Calculated properties

Crystal & Symmetry & System & Method & Remark & Result \\
\hline
Mg3Cd2HgTe6 & #156 & neutral Cd_Hg, 48-atom cell, from the pure elements & r2SCAN+SOC & doubtful: it includes the strain energy of another functional's geometry & formation energy -0.7 eV \\
LaCu6In6 & C2/m & - & PBEsol & - & density of states within about 0.4 eV of the Fermi level 0.275 states/eV per atom \\
Mo7Ag & #123 & neutral Mo_Ag, 32-atom cell, Mo-rich & PET-OMat-S (machine-learned potential) & - & formation energy 0.0 eV \\
Y3GaN & #221 & neutral V_Ga, 40-atom cell, from the pure elements & LDA & doubtful: it includes the strain energy of another functional's geometry & formation energy 4.2 eV \\